- Sc₂Pt₃Sn (P-3m1): r2SCAN density of states within about 0.4 eV of the Fermi level 0.466 states/eV per atom
- Zr4N5 (C2/m), neutral N vacancy (6-fold site), 27-atom cell: HSE06 density of states within about 0.4 eV of the Fermi level 0.220 states/eV per atom
- B2 YAg, neutral antisite Y on the Ag sublattice, calculated in a cell of 32 atoms: r2SCAN density of states within about 0.4 eV of the Fermi level 0.805 states/eV per atom
- LaNiCu₂ (R3m): PBEsol density of states within about 0.4 eV of the Fermi level 0.590 states/eV per atom
- Mg₃ScPt₁₂ (P4/mmm), neutral antisite Sc on the Mg sublattice (site 1 of 2), calculated in a cell of 32 atoms: r²SCAN+SOC density of states within about 0.4 eV of the Fermi level 0.712 states/eV per atom
- Mg₃Y₃PtCuAl (P3): optB88-vdW density of states within about 0.4 eV of the Fermi level 0.699 states/eV per atom
- Pt₅S₃Se₆Te (P3m1), neutral Se vacancy (site 5 of 6), calculated in a cell of 45 atoms: HSE06+D3(BJ) density of states within about 0.4 eV of the Fermi level 0.215 states/eV per atom
- CsCl-type NiAl, substitutional Sb impurity at the Al site, 1 out of 16: HSE06 density of states within about 0.4 eV of the Fermi level 0.288 states/eV per atom
- Fe₃Co₂Pd₄Ni₃ (Pmm2), neutral Pd vacancy (site 2 of 4), calculated in a cell of 48 atoms: r2SCAN density of states within about 0.4 eV of the Fermi level 0.599 states/eV per atom, spin polarisation near the Fermi level -53.82 %, net spin moment of the cell 66.7 μB, largest spin moment on one atom 3.397 μB
- Sc₈RuCu₂ (P-1): LDA density of states within about 0.4 eV of the Fermi level 0.888 states/eV per atom
- Pt₅Ag₇ (Pm): HSE12s density of states within about 0.4 eV of the Fermi level 0.319 states/eV per atom
- EuFeO₃ (Pnma): r²SCAN+SOC (remark: not the ground state) density of states within about 0.4 eV of the Fermi level 0.705 states/eV per atom, largest spin moment on one atom 6.142 μB, largest orbital moment on one atom, in size 0.427 μB
- In3Sn5 (Pmmm), neutral Sn vacancy (site 2 of 4), 32-atom cell: PBEsol density of states within about 0.4 eV of the Fermi level 0.524 states/eV per atom
- LaRhSi₂ (C2/c), substitutional K impurity at the La site, 1 out of 8: PBEsol density of states within about 0.4 eV of the Fermi level 0.538 states/eV per atom
- Ti2WMoS8 (Imm2), neutral W-on-Ti antisite, 24-atom cell: r²SCAN+D3(BJ) (remark: doubtful: the average over energy may be far from the value at the Fermi level itself, and can even change the other way) density of states within about 0.4 eV of the Fermi level 0.315 states/eV per atom
- La₃Ru₂Sn₇ (P2/m), neutral antisite Sn on the Ru sublattice, calculated in a cell of 24 atoms: HSE06 density of states within about 0.4 eV of the Fermi level 0.424 states/eV per atom
- Ti₈Ta₂Al₄C₅Cl (Pm), two dopants in close proximity: PBEsol density of states within about 0.4 eV of the Fermi level 0.406 states/eV per atom
- Co₂HfSi₂ (I4/mmm), substitutional Na impurity at the Hf site, 1 out of 5: HSEsol density of states within about 0.4 eV of the Fermi level 0.271 states/eV per atom
- TiMoSe₄, substitutional As impurity at the Se site (next to 1 Mo and 2 Ti) in a sheet, x_As = 12.5%: r2SCAN density of states within about 0.4 eV of the Fermi level 0.614 states/eV per atom
- C40 NbGe₂, substitutional W impurity at the Nb site, 1 out of 9: AM05 density of states within about 0.4 eV of the Fermi level 0.353 states/eV per atom
- Sc₄TiAl₃ (P4/mmm), neutral Ti vacancy, calculated in a cell of 32 atoms: HSE06 density of states within about 0.4 eV of the Fermi level 0.387 states/eV per atom, spin polarisation near the Fermi level -4.16 %, net spin moment of the cell 9.614 μB, largest spin moment on one atom 1.925 μB
- ZrTa₂MoS₈ (Pmm2), neutral antisite Mo on the Ta sublattice (site 2 of 2), calculated in a cell of 24 atoms: PBEsol density of states within about 0.4 eV of the Fermi level 0.410 states/eV per atom, net spin moment of the cell 0.000 μB, largest spin moment on one atom 0.000 μB
- Zr₅Ti₂N₇ (I4/mmm), substitutional Ta impurity at the Zr site (site 2 of 3), x_Ta = 20%: r²SCAN+SOC density of states within about 0.4 eV of the Fermi level 0.407 states/eV per atom
- ZrTiMoCu (F-43m): HSE06 density of states within about 0.4 eV of the Fermi level 0.611 states/eV per atom